DFT results

C$_{2}$Hf$_{3}$N$_{2}$V (P4mm, No. 99) was studied in BEEF-vdW (remark: doubtful: the cell isn't fully relaxed), where its energy of formation equals -1.1 eV per atom. Within r²SCANh, wurtzite AlN (sheared by +2.25% between the [0001] and [1$\bar{1}$00] axes) is found to have a theoretical smallest direct gap of 5.685 eV, an energy relative to the unstrained cell of 2.068 meV/atom and a shear stress of 2.855 GPa. When unstrained AlN (2H, P63mc) is measured, the band gap is 6.2 eV (direct). Within GFN1-xTB (tight binding), tetradymite-type Bi$_{2}$SeTe$_{2}$ (R$\bar{3}$m, No. 166) (+3% axial strain in the [1$\bar{1}$00] direction) is found to have a volume of 29 Å³ per atom. Within HSEsol, S$_{2}$Te (R$\bar{3}$m, No. 166) is found to have a theoretical band gap of 0.8 eV. Within HSE06 hybrid DFT, Ba2TiS2Se2 (I4/mmm) is found to have a theoretical smallest direct gap of 0.507 eV. Within LDA (VWN), AlBiO$_{3}$ (C2/m, No. 12) is found to have a theoretical band gap of 2.7 eV. AlNi$_{2}$Si (Fm$\bar{3}$m, No. 225) was studied in r²SCAN+rVV10, where its volume equals 11 Å³ per atom. Within PET-OMat-S (machine-learned potential), γ-O$_{2}$Te (sheared by +3% between the [010] and [001] axes) is found to have an energy relative to the unstrained cell of 1.768 meV/atom and a shear stress of 1.108 GPa. NiPt$_{7}$ (Fm$\bar{3}$m, No. 225) ((001) plane strained biaxially by +1%) was studied in WC (remark: doubtful), where its net moment equals 0.3 μB per atom. Al$_{3}$Mn (Pm$\bar{3}$m, No. 221) (12 GPa) was studied in PBEsol+DMFT, where its largest lasting moment of a d shell in the paramagnet equals 1.797 μB and its largest instantaneous moment of a d shell equals 2.416 μB. Within r²SCAN+SOC, AsB$_{4}$N$_{2}$P (P3m1, No. 156) is found to have a theoretical smallest direct gap of 0.674 eV. Ti3Mo3Ge2Si (P-62m) was studied in DFT-LDA, where its volume equals 15 Å³ per atom. Within vdW-DF-cx, Al$_{2}$Se$_{6}$Sr$_{3}$ (I4/mmm, No. 139) is found to have a volume of 27 Å³ per atom. Within r2SCAN meta-GGA, CuIrPt (P4/nmm, No. 129) is found to have an energy of formation of -0.1 eV per atom. ClLaSe (F$\bar{4}$3m, No. 216) was studied in GGA-PBEsol, where its static permittivity equals 15. Within GGA-PBEsol, ordered Cd$_{0.75}$Zn$_{0.25}$Te (P$\bar{4}$3m, No. 215) is found to have a theoretical band gap of 0.8 eV. Within SevenNet-l3i5 (machine-learned potential), AsHf$_{4}$O$_{2}$Te (P$\bar{6}$m2, No. 187) (remark: doubtful: it relaxed to a cell whose proportions differ from the given one's by over 8%; without LO-TO splitting) is found to have a top optical phonon of 299 cm⁻¹. ordered Si$_{0.5}$Ge$_{0.5}$ (P$\bar{6}$m2, No. 187) was studied in r²SCANh, where its theoretical smallest direct gap equals 1.064 eV. Within r2SCAN meta-GGA, Ag$_{3}$Zr$_{2}$ (P4/nmm, No. 129) ((100) plane strained biaxially by -2%) is found to have a volume of 19 Å³ per atom. Within r2SCAN meta-GGA, BiPTl$_{2}$ (I$\bar{4}$2d, No. 122) (remark: doubtful; metallic, and in good metals electrons carry most of the heat; the lattice part leaves out scattering by electrons, so may be too high) is found to have a mean lattice thermal conductivity at 300 K of 0.963 W/(m K), a lattice thermal conductivity across the c axis at 300 K of 1.043 W/(m K) and a mean lattice thermal conductivity at 300 K with a single isotope of each element of 0.964 W/(m K). Within GGA-PBEsol, CrGeSTe (R$\bar{3}$m, No. 166) is found to have a lowest optical phonon at the zone centre (negative if imaginary) of 63.06 cm⁻¹. Within rVV10, Al4TeSeS2 (R3m) is found to have a volume of 25 Å³ per atom. Within optPBE-vdW, Rh$_{3}$Zn (I4/mmm, No. 139) is found to have a density of states within about 0.2 eV of the Fermi level of 0.781 states/eV per atom and a mean Fermi velocity of 3.189 10⁵ m/s. Within r2SCAN meta-GGA, Gd$_{3}$OTi (P$\bar{4}$m2, No. 115) (cell parameters taken from Gd$_{3}$ZrO) is found to have a density of states within about 0.4 eV of the Fermi level of 0.959 states/eV per atom, a spin polarisation near the Fermi level of 2.90 % and a largest spin moment on one atom of 7.146 μB.